When rhombohedral ScLuYLaO6 (R3) is calculated with GGA-PBEsol, the hole mass (harmonic mean over directions) is 1.290 m_e and the energy of mixing from Y2LuScO6 and La2LuScO6 in the R3 structure is -9.024 meV/atom. When a sheet of Bi4Te3S3 is calculated with GGA-PBE (remark: doubtful), the hole mass (harmonic mean over directions) is 0.296 m_e. When Sr3CaHf2Sn2O12 (P-4) is calculated with GGA-PBEsol (remark: doubtful), the hole mass (harmonic mean over directions) is 2.622 m_e. When trigonal ZrCaO3 (P3m1) is calculated with GGA-PBE (remark: doubtful), the hole mass (harmonic mean over directions) is 2.071 m_e. When orthorhombic SnGeSi4 (Imm2) is calculated with GGA-PBEsol (remark: doubtful: the gap is so narrow that the bands may be inverted), the hole mass (harmonic mean over directions) is 0.151 m_e. When trigonal SnTiSi2O8 (P3) is calculated with GGA-PBEsol, the hole mass (harmonic mean over directions) is 1.527 m_e. We ran GGA-PBEsol on triclinic ZnMg2HgS2Te2 (P1) (remark: doubtful: the gap is so narrow that the bands may be inverted) and found that its hole mass (harmonic mean over directions) is 0.174 m_e. We ran AM05 on MgZnSiO4 (Imma) and found that its hole mass (harmonic mean over directions) is 1.134 m_e. When tetragonal Mg2SO (I-42d) is calculated with LDA, the hole mass (harmonic mean over directions) is 0.934 m_e and the energy of mixing from MgO and MgS in the P42/mnm structure is 134.7 meV/atom. We ran r²SCAN on Tl3AsSeS2 (Cm) and found that its hole mass (harmonic mean over directions) is 0.687 m_e. When monoclinic CaH4CdO4 (P2/m) is calculated with LDA (remark: doubtful), the hole mass (harmonic mean over directions) is 1.180 m_e. We ran GGA-PBE on rhombohedral In4Si3GeO14 (R-3m) and found that its hole mass (harmonic mean over directions) is 3.297 m_e, its shear modulus (Hill average) is 85.97 GPa, its Young's modulus (Hill average) is 227.1 GPa, its highest zone-centre vibration of the computed cell is 817.0 cm⁻¹, its Poisson's ratio (Hill average) is 0.321 and its longitudinal speed of sound in a polycrystal is 7.223 km/s. We ran AM05 on monoclinic Al3InAsPSb2 (Cm) and found that its hole mass (harmonic mean over directions) is 0.167 m_e. We ran GGA-PBE on MgSiO3 (R3c) and found that its hole mass (harmonic mean over directions) is 1.815 m_e, its shear modulus (Hill average) is 136.6 GPa, its Young's modulus (Hill average) is 337.8 GPa, its elastic constant C11 is 441.4 GPa and its elastic constant C12 is 148.3 GPa. Experiment gives MgSiO3 (enstatite, orthorhombic pyroxene) a shear modulus of 75.7 GPa (298 K, isotropic average). Experiment gives MgSiO3 (phase not stated) a Young's modulus of 90 GPa (ceramic). We ran GGA-PBE on monoclinic GaScO3 (C2/m) (remark: doubtful) and found that its hole mass (harmonic mean over directions) is 1.412 m_e. We ran r²SCAN on monoclinic SnCdAsP (Cc) and found that its hole mass (harmonic mean over directions) is 0.081 m_e, its shear modulus (Hill average) is 28.59 GPa, its Young's modulus (Hill average) is 74.00 GPa, its Poisson's ratio (Hill average) is 0.294, its longitudinal speed of sound in a polycrystal is 4.340 km/s and its transverse speed of sound in a polycrystal is 2.344 km/s.